Simulation summary

## orthorhombic CaBiAlO₄ in Cmcm
r²SCAN results
electron density-of-states effective mass: 1.5 m0
effective conduction band density of states (300 K): 4.4e+19 per cm³
energy of the next conduction band above the lowest one: 0.50 eV
effective mass of holes: 0.81 m0
DOS effective mass m*_DOS (holes): 2.3 m0
300 K effective density of valence-band states NV: 8.7e+19 per cm³

## triclinic CsNaFeBr₄ in P-1
r2SCAN+U+rVV10 results
electron density-of-states effective mass: 22 m0
effective conduction band density of states (300 K): 2.5e+21 per cm³
energy difference from the first conduction band to the next with the same spin: 0.26 eV
effective mass of holes: 8.0 m0
DOS effective mass m*_DOS (holes): 7.2 m0
300 K effective density of valence-band states NV: 4.8e+20 per cm³

## rhombohedral BaMgBe₂Cl₈ in R-3
r²SCAN results
electron density-of-states effective mass: 1.6 m0
effective conduction band density of states (300 K): 5e+19 per cm³
energy of the next conduction band above the lowest one: 0.74 eV
effective mass of holes: 9.9 m0
DOS effective mass m*_DOS (holes): 17 m0
300 K effective density of valence-band states NV: 1.8e+21 per cm³

## rhombohedral Y₃BiO₆ in R-3
r²SCAN results
electron density-of-states effective mass: 10 m0
effective conduction band density of states (300 K): 7.9e+20 per cm³
energy of the next conduction band above the lowest one: 0.22 eV
effective mass of holes: 2.5 m0
DOS effective mass m*_DOS (holes): 6.0 m0
300 K effective density of valence-band states NV: 3.7e+20 per cm³

## monoclinic SrCa₂MgF₈ in P2/m
r²SCAN results
electron density-of-states effective mass: 0.56 m0
effective conduction band density of states (300 K): 1e+19 per cm³
energy of the next conduction band above the lowest one: 1.09 eV
effective mass of holes: 8.3 m0
DOS effective mass m*_DOS (holes): 12 m0
300 K effective density of valence-band states NV: 1.1e+21 per cm³

## SnV3O8 in Cm
r2SCAN+U results
electron density-of-states effective mass: 5.2 m0
effective conduction band density of states (300 K): 3e+20 per cm³
energy difference from the first conduction band to the next with the same spin: 0.35 eV
exchange splitting between the conduction band minima of the two spin channels: 1.21 eV
effective mass of holes: 13 m0
DOS effective mass m*_DOS (holes): 10 m0

## triclinic Ca₃GeSi₂O₉ in P-1
r²SCAN results
electron density-of-states effective mass: 0.51 m0
effective conduction band density of states (300 K): 9.2e+18 per cm³
energy of the next conduction band above the lowest one: 1.57 eV
effective mass of holes: 7.9 m0
DOS effective mass m*_DOS (holes): 8.2 m0
300 K effective density of valence-band states NV: 5.9e+20 per cm³

## monoclinic BaBi₂Mo₄O₁₆ in C2/c
r²SCAN results
electron density-of-states effective mass: 6.8 m0
effective conduction band density of states (300 K): 4.5e+20 per cm³
energy of the next conduction band above the lowest one: 0.00 eV
effective mass of holes: 2.4 m0
DOS effective mass m*_DOS (holes): 4.8 m0
300 K effective density of valence-band states NV: 2.7e+20 per cm³